DFT results

Compound & Space group & Functional & Remark & Result \\
\hline
film of ZnSe(110) [F$\bar{4}$3m] on CsPbBr$_3$(010) [Pnma] & - & r²SCAN+rVV10 & - & work of separation 0.412 J/m²; shortest distance across 2.55 Å; interface dipole 0.228 eV \\
film of LiPd(10$\bar{1}$1) [P$\bar{6}$m2] on ZnS(110) [F$\bar{4}$3m] & - & r²SCAN+rVV10 & - & shortest distance across 2.28 Å; interface dipole -1.21 eV \\
ordered TiGe$_{0.25}$Si$_{0.75}$ & P2$_1$/m, monoclinic & DFT-r2SCAN & - & bulk modulus 150 GPa \\
Hg$_{0.6875}$Zn$_{0.3125}$S$_{0.0625}$Te$_{0.9375}$/Hg$_{0.375}$Cd$_{0.625}$S$_{0.25}$Te$_{0.75}$, strained to CdTe (001) & - & HSE06+SOC & - & electron barrier from the first layer into the second 0.140 eV; hole barrier from the first layer into the second 0.212 eV; calculated first layer's gap 0.143 eV; calculated second layer's gap 0.495 eV \\
P21/m Ir4Si5(100) on P-3m1 MgI2(0001) & - & r²SCAN+rVV10 with HSE06 band edges & this method failed a lab check: a barrier's change between two metals on one substrate & electron barrier 1.46 eV; hole barrier 2.68 eV \\
F-43m ZnTe(100) on P42/ncm AuI(001) & - & r²SCAN+rVV10 & - & work of separation 0.301 J/m²; shortest distance across 3.29 Å; interface dipole 0.801 eV \\
ZrSi$_3$ & Cmcm, orthorhombic & DFT-r2SCAN & - & shear modulus 92 GPa; Young's modulus 222 GPa \\
β-Al$_{0.25}$In$_{0.25}$Ga$_{1.5}$O$_3$/β-AlGa$_{0.5}$In$_{0.5}$O$_3$, strained to β-Al$_{0.25}$In$_{0.25}$Ga$_{1.5}$O$_3$ (001) & - & a dielectric-dependent hybrid+SOC & this method failed a lab check: barrier for holes & hole barrier from the first layer into the second 0.0422 eV \\